1. oxygen interstitial near the heterointerface of an amorphous ZrO2 film on amorphous SiO2, 0.6 Å into the amorphous ZrO2 from interface 1, bonded to 2 O at charge +2, bonded to 2 Si + 1 Zr at charge -2: TASK (remark: one site in one model; a metastable level in HSE06; the defect moves or rebonds away from this site; the same calculation in HSE06 missed its lab check) defect level (+1/0) above E_V of a-ZrO2 0.83 eV
2. an O vacancy with added 2 H near the interface of amorphous ZrO2 on amorphous Al2O3, 0.1 Å into the amorphous Al2O3 from interface 1: HISS (remark: one site in one model; the same calculation in HSE06 missed its lab check) defect level (+2/0) above E_V of a-ZrO2 4.26 eV